We ran r²SCAN on r²SCAN+rVV10 geometries on a C atom (bonded to H, 2 C and Ni; one of 8 alike) of intact adsorbed NiCp2 on bare NiSi(010), in the setting Pnma, whose b is the shortest axis (coverage 0.89 per nm²) (remark: the thin slab distorts; the surface is metastable, as it has a lower form; partly dissociated, with a bond stretched by over 18%; the hole is probably overscreened in this small cell; a charge-transfer final state, so the main line may lie higher) and found that its C Bader charge (core-hole state, incl. hole charge) is -1.25 e and its core-hole-induced increase in the adsorbate's Bader electron count (overestimates CT) is 0.60.
We ran r²SCAN on r²SCAN+rVV10 geometries on a C atom (in C5HF6O2; bonded to O and 2 C; one of 2 alike) of reacted hexafluoroacetylacetone (enol) (split into C5HF6O2 (on Zr) and H (on O)) on bare monoclinic ZrO2(-111) (coverage 0.75 per nm²) (remark: other products may be lower) and found that its C Bader charge (ground state) is 0.90 e.
When a C atom (in a molecule with no bond to the surface; bonded to 3 H and C) of intact adsorbed EtOH on (101) face of alpha-cristobalite SiO<sub>2</sub> carrying 4.9 hydroxyls per square nanometre as single silanols (coverage = 0.61/nm2) is calculated with r²SCAN on r²SCAN+rVV10 geometries, the C Bader charge (ground state) is -0.02 e, the C Bader charge (core-hole state, incl. hole charge) is -1.14 e and the core-hole-induced increase in the adsorbate's Bader electron count (overestimates CT) is 0.05.
When a C atom (bonded to 3 H and Al) of intact adsorbed AlMe2Cl on clean β-Si<sub>3</sub>N<sub>4</sub>(0001) surface (coverage = 0.67/nm2) is calculated with r²SCAN on r²SCAN+rVV10 geometries (remark: the surface is metastable, as it has a lower form; at best metastable, as a reacted form is lower), the C Bader charge (ground state) is -0.80 e, the C Bader charge (core-hole state, incl. hole charge) is -1.42 e and the core-hole-induced increase in the adsorbate's Bader electron count (overestimates CT) is 0.15.
We ran r²SCAN on r²SCAN+rVV10 geometries on a C atom (in CH3; bonded to 3 H, and to Si of the surface) of reacted AlMe2Cl (split into CH3AlClF (with F from the slab, on F) and CH3 (on Si)) on F/Si(100)-(2×1) (1 ML, one F per dimer atom) (coverage = 0.85/nm2) (remark: other products may be lower) and found that its C Bader charge (ground state) is -0.73 e, its C Bader charge (core-hole state, incl. hole charge) is -1.41 e and its core-hole-induced increase in the adsorbate's Bader electron count (overestimates CT) is 0.28.
We ran r²SCAN on r²SCAN+rVV10 geometries on a C atom (bonded to 3 H and Al; one of 2 alike) of intact adsorbed AlMe2Cl on bare, unpassivated (100) MgO (coverage = 0.71/nm2) and found that its C Bader charge (ground state) is -0.72 e, its C Bader charge (core-hole state, incl. hole charge) is -1.36 e and its core-hole-induced increase in the adsorbate's Bader electron count (overestimates CT) is 0.10.
We ran r²SCAN on r²SCAN+rVV10 geometries on a C atom (in C2F3O2; bonded to 3 F and C) of reacted CF3COOH (split into C2F3O2 (on Ti) and H (on N)) on bare, unpassivated (100) TiN (coverage = 0.86/nm2) (remark: other products may be lower) and found that its C Bader charge (ground state) is 1.86 e.
When a C atom (bonded to O and Co, and to Ir of the surface) of intact adsorbed CoCp(CO)2 on bare Ir(111) slab (coverage = 0.98/nm2) is calculated with r²SCAN on r²SCAN+rVV10 geometries (remark: partly dissociated, with a bond stretched by over 18%; at best metastable, as a reacted form is lower), the C Bader charge (ground state) is 0.87 e, the C Bader charge (core-hole state, incl. hole charge) is 0.14 e and the core-hole-induced increase in the adsorbate's Bader electron count (overestimates CT) is 1.07.
When a C atom (bonded to H, 2 C and Ru; one of 7 alike) of intact adsorbed Ru(EtCp)2 on Ru(0001)-p(2×2)-O (θ = 1/4, hcp sites) (coverage = 0.99/nm2) is calculated with r²SCAN on r²SCAN+rVV10 geometries, the C Bader charge (ground state) is -0.16 e and the highest minus lowest initial-state C 1s core-level shift (CLS) among like atoms is 0.12 eV.
When a C atom (in C4F4; bonded to F and 2 C) of reacted hexafluorobutadiene (split into 2 × F (on Al) and C4F4 (on Al and Ni)) on bare, unpassivated (110) NiAl (coverage = 1.08/nm2) is calculated with r²SCAN on r²SCAN+rVV10 geometries (remark: other products may be lower), the C Bader charge (ground state) is 0.33 e, the C Bader charge (core-hole state, incl. hole charge) is -0.63 e and the core-hole-induced increase in the adsorbate's Bader electron count (overestimates CT) is 0.81.
We ran r²SCAN on r²SCAN+rVV10 geometries on a C atom (in C4H10Al; bonded to 2 H, C and Al; C-C 1.54 Å, C-Al 1.99 Å) of reacted AlEt3 (split into C4H10Al (on O) and C2H5 (on Ga)) on clean amorphous InGaZnO<sub>4</sub> (coverage = 0.86/nm2) (remark: one small patch, and a learned potential made the glass; other products may be lower) and found that its C Bader charge (ground state) is -0.56 e, its C Bader charge (core-hole state, incl. hole charge) is -1.28 e and its core-hole-induced increase in the adsorbate's Bader electron count (overestimates CT) is 0.13.
We ran r²SCAN on r²SCAN+rVV10 geometries on a C atom (bonded to 3 H and N; C-N 1.45 Å; one of 7 alike) of intact adsorbed Hf(NMe2)4 on bare, unpassivated (-111) surface of the monoclinic polymorph of HfO<sub>2</sub> (coverage = 0.76/nm2) and found that its C Bader charge (ground state) is 0.38 e, its C Bader charge (core-hole state, incl. hole charge) is -0.74 e, its core-hole-induced increase in the adsorbate's Bader electron count (overestimates CT) is 0.16 and its highest minus lowest initial-state C 1s core-level shift (CLS) among like atoms is 0.23 eV.